Task: estimate the DFT (r2SCAN) result for a neutral S vacancy in Sc2O2S (P63/mmc) (S-rich).
Answer: defect formation enthalpy ΔH_f 4.38 eV

Task: estimate the DFT (r2SCAN) result for a neutral O vacancy in BaAg2CuV2O8 (P-1) (site 2i at 0.27 0.15 0.11, O-rich).
Answer: defect formation enthalpy ΔH_f 2.94 eV

Task: estimate the r²SCAN+U result for a neutral vacancy on the Ba sublattice (V_Ba) in Ba2Ti13O22 (P2_1, #4) (site 2a at 0.08 0 0.08, Ba-rich).
Answer: defect formation enthalpy ΔH_f 3.97 eV

Q: What does DFT (r2SCAN) give for a neutral vacancy on the P sublattice (V_P) in Be2PN3 (Cmc2_1, #36) (P-rich)?
A: The defect formation enthalpy ΔH_f is 8.87 eV.

Task: estimate the DFT (r2SCAN) result for a neutral vacancy on the As sublattice (V_As) in CaMg2As2 (P-3m1, #164) (As-rich).
Answer: defect formation enthalpy ΔH_f 4.49 eV

Q: What does DFT (r2SCAN) give for a neutral S vacancy in V3S (I-42m) (S-rich)?
A: The defect formation enthalpy ΔH_f is 4.17 eV.

Task: estimate the DFT (r2SCAN) result for a neutral vacancy on the Fe sublattice (V_Fe) in L12 FePt3 (Fe-rich).
Answer: defect formation enthalpy ΔH_f 1.67 eV

Task: estimate the DFT (r2SCAN) result for a neutral vacancy on the Ge sublattice (V_Ge) in Be2GeSiP4 (I-4, #82) (Ge-rich) (remark: ends as P on Ge's site beside a vacancy of P).
Answer: defect formation enthalpy ΔH_f 3.12 eV